We ran PBEsol on HSE06 geometries on Mg on Zn's site next to a vacancy of Zn in wurtzite ZnO (P63mc) (charge 0, spin 1, about C1 symmetry, nucleus: Zn with 4 O at 1.94 to 2.01 Å, 2.01 Å from the atom with the most spin) (remark: the isotropic part lacks core polarization) and found that its isotropic part of the zinc-67 hyperfine coupling is -7.27 MHz and its ⁶⁷Zn dipolar hyperfine coupling T (A∥ = a_iso + 2T) is -1.00 MHz. When a defect pair of a nitrogen-on-oxygen substitution and a tin-on-gallium substitution in indium gallium zinc oxide (P2/m) (Ga and Zn ordered in rows, charge +1, spin 1/2, on the O site with 2 Ga and 2 Zn at a mean 2.03 Å, about C1 symmetry, nucleus: Zn with 3 O at 1.95 to 1.99 Å and 1 N at 1.98 Å, 1.98 Å from the atom with the most spin) is calculated with hybrid DFT (HSE06) (remark: the isotropic part lacks core polarization), the isotropic part of the zinc-67 hyperfine coupling is -19.4 MHz and the ⁶⁷Zn dipolar hyperfine coupling T (A∥ = a_iso + 2T) is -1.38 MHz.